DFT results

## octafluorocyclobutane adsorbed on bare monoclinic HfO2(001), coverage 0.95 per nm², intact
r2SCAN+rVV10 results
remark: the surface is metastable, as it has a lower form; a bond of the surface opens
E_def,surf: 0.21 eV
E_def(adsorbate): 0.12 eV
interaction energy between the deformed adsorbate and the deformed surface: -1.21 eV
non-local van der Waals contribution to the adsorption energy: -0.43 eV